DFT results

Q: What does DFT-PBE give for TiTa3NbC5 in #44 (ε_[001] = +1.5%, uniaxial)?
A: The longest Ta–neighbour distance in the first coordination sphere is 2.253 Å and the average lateral strain is -0.337 %.

Task: estimate the DFT-PBEsol result for Ta2NbN3 in #25.
Answer: longest Ta–neighbour distance in the first coordination sphere 2.155 Å

Task: estimate the DFT-PBEsol result for Ta3Nb2C5 in C2/m (-1% biaxial strain in the (001) plane).
Answer: longest Ta–neighbour distance in the first coordination sphere 2.228 Å and strain component in the direction normal to (001) 0.568 %

Task: estimate the DFT-PBEsol result for ditantalum pentoxide in #59 ((100) biaxial strain, ε = -2%).
Answer: longest Ta–neighbour distance in the first coordination sphere 2.171 Å and strain component in the direction normal to (100) 1.401 %

Q: What does DFT (r2SCAN) give for ordered Ta0.25Nb0.75C in #12 (P = 1.5 GPa)?
A: The longest Ta–neighbour distance in the first coordination sphere is 2.223 Å and the ΔV/V is -0.480 %.

Task: estimate the DFT-PBE result for TaNbS5 in Imma.
Answer: longest Ta–neighbour distance in the first coordination sphere 2.654 Å

Q: What does DFT-PBE give for Cu2TaNbS6 in #26 (ε_[010] = +0.8%, uniaxial)?
A: The longest Ta–neighbour distance in the first coordination sphere is 2.813 Å and the average lateral strain is -0.226 %.

Q: What does DFT-PBE give for orthorhombic sodium metatantalate in #62 (ε_[001] = -1%, uniaxial)?
A: The longest Ta–neighbour distance in the first coordination sphere is 1.999 Å and the average lateral strain is 0.174 %.

Task: estimate the DFT-PBE result for TaNbSe5 in Cm (-1.5% uniaxial strain along [001]).
Answer: longest Ta–neighbour distance in the first coordination sphere 2.589 Å and average lateral strain 0.004 %

Task: estimate the DFT (r2SCAN) result for Nb4TaVC2N4 in #8 (ε_[100] = -1%, uniaxial).
Answer: longest Ta–neighbour distance in the first coordination sphere 2.223 Å and average lateral strain 0.224 %

Task: estimate the DFT-PBEsol result for TaPtAl2 in #26 (ε_[001] = +2%, uniaxial).
Answer: longest Ta–neighbour distance in the first coordination sphere 2.984 Å and average lateral strain -0.635 %

Q: What does DFT-PBEsol give for TaNbW2Mo2 in Amm2 (-2% uniaxial strain along [010])?
A: The longest Ta–neighbour distance in the first coordination sphere is 2.806 Å and the average lateral strain is 0.660 %.

Task: estimate the DFT (r2SCAN) result for Ta5NbN3 in Cm (+1% biaxial strain in the (001) plane).
Answer: longest Ta–neighbour distance in the first coordination sphere 2.175 Å and strain component in the direction normal to (001) -0.856 %

Q: What does DFT-PBEsol give for ordered Ta0.5Nb0.5B in #38 (ε_[100] = +2%, uniaxial)?
A: The longest Ta–neighbour distance in the first coordination sphere is 2.542 Å and the average lateral strain is -0.439 %.

Task: estimate the DFT-PBE result for TaNbAsP in #44.
Answer: longest Ta–neighbour distance in the first coordination sphere 2.630 Å

Task: estimate the DFT-PBE result for TaW6 in #69 ((010) biaxial strain, ε = -2%).
Answer: longest Ta–neighbour distance in the first coordination sphere 2.786 Å and strain component in the direction normal to (010) 1.724 %

Task: estimate the DFT-PBEsol result for Ta2WC3 in #12 (ε_[010] = +2.4%, uniaxial).
Answer: longest Ta–neighbour distance in the first coordination sphere 2.231 Å and average lateral strain -0.644 %

Task: estimate the DFT (LDA) result for TaTi3Si4 in #47 ((100) biaxial strain, ε = +2.4%).
Answer: longest Ta–neighbour distance in the first coordination sphere 2.921 Å and strain component in the direction normal to (100) -2.216 %

Task: estimate the PBE+D3(BJ) result for GaTaSe4 in P2/m (-1.5% uniaxial strain along [001]).
Answer: longest Ta–neighbour distance in the first coordination sphere 2.597 Å and average lateral strain 0.393 %

Q: What does DFT (r2SCAN) give for Ta4Nb2N3 in #8 ((001) biaxial strain, ε = -1%)?
A: The longest Ta–neighbour distance in the first coordination sphere is 2.154 Å and the strain component in the direction normal to (001) is 0.952 %.

Q: What does DFT-PBEsol give for M'-yttrium orthotantalate in #13 ((100) biaxial strain, ε = -0.5%)?
A: The longest Ta–neighbour distance in the first coordination sphere is 2.194 Å and the strain component in the direction normal to (100) is 0.338 %.

Q: What does DFT-PBEsol give for AlTaO4 in Cmc21 (-0.75% biaxial strain in the (001) plane)?
A: The longest Ta–neighbour distance in the first coordination sphere is 2.023 Å and the strain component in the direction normal to (001) is 0.918 %.

Task: estimate the DFT-PBE result for TaNb2C3 in Immm (+1% biaxial strain in the (001) plane).
Answer: longest Ta–neighbour distance in the first coordination sphere 2.260 Å and strain component in the direction normal to (001) -0.564 %

Q: What does DFT (r2SCAN) give for ordered Ta0.5Nb0.5N in #51?
A: The longest Ta–neighbour distance in the first coordination sphere is 2.214 Å.

Q: What does DFT (r2SCAN) give for TiTa2NbC4 in #10 ((001) biaxial strain, ε = +1.5%)?
A: The longest Ta–neighbour distance in the first coordination sphere is 2.243 Å and the strain component in the direction normal to (001) is -0.937 %.

Q: What does DFT (r2SCAN) give for TiTaSiGe in #47 ((001) biaxial strain, ε = -2%)?
A: The longest Ta–neighbour distance in the first coordination sphere is 2.955 Å and the strain component in the direction normal to (001) is 1.955 %.

Q: What does DFT (r2SCAN) give for Ta6NbC7 in #71 ((010) biaxial strain, ε = -1%)?
A: The longest Ta–neighbour distance in the first coordination sphere is 2.241 Å and the strain component in the direction normal to (010) is 0.295 %.

Task: estimate the DFT-PBEsol result for ScPb2TaO6 in Amm2.
Answer: longest Ta–neighbour distance in the first coordination sphere 1.959 Å

Q: What does DFT-PBEsol give for ScTaAl2 in #31?
A: The longest Ta–neighbour distance in the first coordination sphere is 2.966 Å.

Q: What does DFT-PBE give for Ta6O13 in #12 ((001) biaxial strain, ε = +2.4%)?
A: The longest Ta–neighbour distance in the first coordination sphere is 2.186 Å and the strain component in the direction normal to (001) is -1.161 %.

Q: What does DFT-PBEsol give for TaRuO4 in P21/c (+1.2% uniaxial strain along [001])?
A: The longest Ta–neighbour distance in the first coordination sphere is 2.024 Å and the average lateral strain is -0.428 %.

Task: estimate the DFT-PBEsol result for HfTaNbN3 in #11 (ε_[100] = -0.8%, uniaxial).
Answer: longest Ta–neighbour distance in the first coordination sphere 2.244 Å and average lateral strain 0.244 %